Compound & System & Functional & Remark & Nuclear quadrupole coupling constant C_Q of ⁷¹Ga [MHz] \\
\hline
amorphous InGaZnO4 & Ga atom (bonded to 5 O at 1.89 to 2.04 Å), defect-free, quenched sample 6 & HSE06 on r2SCAN geometries & such values missed their lab check; a learned potential made the glass & 11.5 \\